hydroxylated monoclinic ZrO2(001) surface (7.5 bridging OH/nm²), C atom (in C6H16HfN2; bonded to 3 H and C; C-C 1.53 Å) of the adsorbed product of the step O-H* + O-Hf(NEtMe)3* → (O)2Hf(NEtMe)2* + HNEtMe (earlier: Hf(NEtMe)4 binds at O-H and loses NEtMe as HNEtMe), adsorption density 0.93 nm⁻² / r2SCAN ΔSCF on r2SCAN+rVV10 geometries (remark: not checked against measurements; the product may have lower forms) / C 1s photoelectron peak shift on the binding-energy scale, taking C bonded to 3 H and one C in vapor-phase TEMAH as zero -0.72 eV / initial-state contribution to the C 1s core-level shift relative to C bonded to 3 H and C in gaseous Hf(NEtMe)4 0.23 eV / screening contribution to the C 1s CLS relative to gas-phase TEMAHf (C bonded to 3 H and C) -0.95 eV
hydroxylated monoclinic HfO2 (-111) facet with 2.3 terminal OH and 2.3 μ-OH groups per nm², O atom (in C5CrO5; bonded to C; O-C 1.15 Å) of the adsorbed product of the step Cr(CO)6 → Cr(CO)5* + CO, adsorption density 0.76 nm⁻² / HSE06 ΔSCF on r2SCAN+rVV10 geometries (remark: its lab check passed, but had no case like this; the product may have lower forms; less sure, as electrons probably drifted into a level that the hole pulls down) / O 1s core ionization energy (relative to the vacuum level of the surface with no adsorbate, calibrated using one experimental peak) 538.14 eV / XPS chemical shift of O 1s from the substrate component 2.95 eV
intermediate in the aqueous oxidation of the Si-Si bond of Si(OH)-Si at a corner of a ten-atom cage cut from silicon and capped with H, as on a (111) face (a cluster model of silicon) by H2O2 with HCl, 3 further explicit waters, etchant at 1 mol/L, its parts already together, multistep oxidation; at this point: adduct / ωB97M-V/SMD//B3LYP-D4 / Si-Si Wiberg bond order (bond to the leaving group) 0.94 / central Si atomic charge (IAO) 0.69 e / q_IAO(leaving Si) 0.18 e
a regular Si-Si bond with added O near the interface of SiO2 on Si0.5Ge0.5(001) strained to Si, 1.6 Å into the Si0.5Ge0.5 from interface 1 / HSE06 (remark: one site in one model) / net spin polarization N↑ − N↓ in charge state 0 0.00 μB / minimum bond length at the O atom (O–Si bond), charge state 0 1.640 Å / Q(O) from IAO analysis, charge state 0 -0.91 e